- CsRbLa2O4 (cesium rubidium lanthanum oxide) (space group P-6m2), +3% biaxial strain in the (0001) plane, other dimensions held: r2SCAN+D3(BJ) static k value 24.5
- BiF5N2 (space group Immm): r2SCAN+D3(BJ) D_calc 3.907 g/cc, ⟨dNN⟩ 1.767 angstrom, unit cell dimension a 4.278 angstrom, cell length b 7.409 angstrom, unit-cell edge length c 8.903 angstrom, avg. NN distance at the Bi site (6 neighbors) 2.022 angstrom
- beta-ZrSi (space group Cmcm), +1% biaxial strain in the (010) plane: hybrid DFT (HSE06) mean density of states in a window of roughly ±0.2 eV centred on EF 0.216 states/eV per atom, E_strained − E_unstrained 3.845 meV atom⁻¹, avg. in-plane stress (+ = tension) 3.431 GPa
- GeSiSn (space group C2/m): hybrid DFT (HSE06) V/N 25.4 Å^3/atom